First-principles data

1. Sc4S (R-3m): r²SCAN+rVV10 shear modulus G 37 GPa, Young's modulus E 93 GPa